DFT results

1. L12 Pt3In, substitutional lead impurity at the indium site, doped with 12.5% lead: vdW-DF2 electronic DOS in a window of about ±0.4 eV centered on the Fermi energy 0.800 states/eV per atom
2. Bi1 In3 Se6 (010) [P21/m, No. 11], 4.1 Å thin film: hybrid DFT (HSE06) calculated smallest valence-to-conduction band gap at the same k-point 2.305 eV
3. Al5 Ni2 Ti1 (100) [I4/mmm, No. 139], 5.9 Å thin film: DFT (r2SCAN) surface energy γ 1.9 J/m²
4. Pt1 Ru6 Ta5 [Immm, No. 71]: DFT-PBEsol Debye temperature (elastic) 340.6 K
5. F1 Ti1, substitutional chlorine impurity at the fluorine site in a sheet, substitution level 1/18: DFT (r2SCAN) lattice constant a 2.962 Å, distance between the outermost atomic planes 5.176 Å, average of the 3 shortest interatomic distances from the doping site 2.491 Å, relative change in area per atom 0.661 %
6. Hf2 Mo1 Si2 Ta1 (010) [Pmc21, No. 26], 16.5 Å thin film: vdW-DF-cx electronic DOS in a window of about ±0.2 eV centered on the Fermi energy 0.471 states/eV per atom
7. Y4InS2 [P21/m], neutral Y vacancy (4-fold site), 28-atom cell: HISS electronic DOS in a window of about ±0.4 eV centered on the Fermi energy 0.440 states/eV per atom
8. Ag1 Cu1 Li3 O4 [Cm, No. 8]: DFT-PBEsol average volume per atom 10 Å3/atom
9. Ir1 N1 Zr3 [Cmcm, No. 63]: hybrid DFT (HSE06) electronic DOS in a window of about ±0.4 eV centered on the Fermi energy 0.361 states/eV per atom
10. SrCaCr2O8 [I-4m2], (100) surface, 3.7 Å film: r2SCAN+rVV10 E_vac − E_CBM 4.2 eV
11. Pt4 Ta1 Zn3 [P4/mmm, No. 123]: PET-MAD-S 1.6 (machine-learned potential) C44 103.5 GPa, Poisson's ratio (Hill) 0.330
12. Au3 Pd4 Ta2 [C2/m, No. 12]: DFT (r2SCAN) calculated band-gap energy 0.0 eV
13. SrPdIn [Pnma]: DFT-PBEsol calculated band-gap energy 0.0 eV
14. Sc4Cu2ZnAl [R-3m]: DFT-PBEsol bulk elastic modulus 89 GPa
15. Ga1 O4 Ta1 (010) [Pbcn, No. 60], 11.6 Å thin film: r2SCAN+D3(BJ) E_vac − E_CBM 3.6 eV
16. Ag2 La5 Zn1 [I4/mcm, No. 140], neutral lanthanum-on-silver antisite defect, 32-atom simulation cell: HSE03 electronic DOS in a window of about ±0.4 eV centered on the Fermi energy 0.951 states/eV per atom
17. F1 Li1 Ni1 O4 S1 [P-1, No. 2], neutral sulfur-on-nickel antisite defect (site 1 of 2), 32-atom simulation cell: PBEsol+U total spin magnetic moment of the cell 0.000 μ_B, largest atomic spin magnetic moment 1.785 μ_B
18. rhombohedral LaGaO3, substitutional molybdenum impurity at the gallium site, substitution level 1/8: vdW-DF2 total spin magnetic moment of the cell 3 μ_B, largest atomic spin magnetic moment 2.098 μ_B
19. ordered Hf0.5Zr0.5Zn2 (100) [Immm, No. 71], 8.5 Å thin film: PET-OMAD-S (machine-learned potential) surface energy γ 1.7 J/m²
20. YAgS2, (001) film, about 12 Å thick (on the ordered crystal's own axes), with Se for the outermost S: DFT-PBEsol ionization energy 5.6 eV
21. As1 Ga1 (100) [P42/mnm, No. 136], 10.4 Å thin film: SCAN+rVV10 ionization energy 5.2 eV; vs experimental value: As1 Ga1 (F-43m): ionisation energy = 5.54 eV ((100) face, average over various surface reconstructions)
22. Ge1 In1 O3 [P-31m, No. 162], substitutional aluminum impurity at the germanium site, substitution level 1/6: DFT (LDA) (remark: doubtful: it includes the strain energy of another functional's geometry) energy of substitution -1.5 eV
23. Al3 Ga2 In1 Sb6 [R3, No. 146]: DFT (r2SCAN) average volume per atom 30 Å3/atom
24. SrMnF6 [R-3m], (11-20) surface, 3.6 Å film: r2SCAN+rVV10 magnetization M 0.4 μB/atom
25. Co4 Mo4 Rh7 Ru1 [Fmm2, No. 42]: PET-OMat-S (machine-learned potential) speed of sound (shear waves, polycrystal) 3.438 km/s, Debye temperature (elastic) 478.6 K
26. CdIn2O4 [I41/amd], Pt substituting for In, 1 in 8: AM05 calculated largest spacing between adjacent energy levels near the Fermi level 0.534 eV, calculated gap between the highest occupied and lowest unoccupied levels 0.000 eV
27. Co6HfZr2Si6 [I4/mmm], Ni substituting for Co (site 2 of 2), 16.7% Ni: PBEsol+DMFT largest screened d-shell local moment in the paramagnetic phase 0.376 μ_B, instantaneous d-shell moment (maximum over sites) 1.380 μ_B
28. O8 Si1 Sn6 [I-4m2, No. 119], substitutional gallium impurity at the tin site, substitution level 1/12: DFT-PBEsol (remark: doubtful: the moment doesn't fit the electron count, so bands are partly filled on this k-mesh) total spin magnetic moment of the cell 0.889 μ_B, largest atomic spin magnetic moment 0.118 μ_B
29. Ag1 Lu1 Te2 (11-20) [P-3m1, No. 164], 10.6 Å thin film: DFT-PBEsol surface energy γ 0.6 J/m²
30. Al2 Ca3 Ga4 [C2/m, No. 12], neutral gallium vacancy defect (4-fold site), 27-atom host supercell, chemical potentials taken from the elemental phases: DFT-PBEsol formation energy 1.5 eV
31. Ba4 Ir1 Sr5 [I4/mmm, No. 139], neutral strontium interstitial, 30-atom simulation cell: EV93 electronic DOS in a window of about ±0.4 eV centered on the Fermi energy 1.194 states/eV per atom
32. Ba1 Bi1 Hg1 Rb1 [F-43m, No. 216]: MACE-MPA-0+D3(BJ) (machine-learned potential) ΔE_f -0.6 eV atom⁻¹